DFT results

Crystal & Case & Method & Remark & Average absolute nuclear quadrupole coupling constant C_Q of ¹¹⁵In across all sites [MHz] & Average magnitude of C_Q(¹¹⁵In) for the 8 In atoms bonded to 5 O [MHz] & Average magnitude of C_Q(¹¹⁵In) for the 15 In atoms bonded to 6 O [MHz] \\
\hline
glassy InGaZnO$_{4}$ & 24 In atoms, quenched structure 8, no defects & LAK on r2SCAN geometries & such values missed their lab check, which had only other elements; a learned potential made the glass & 226 & 271 & 195 \\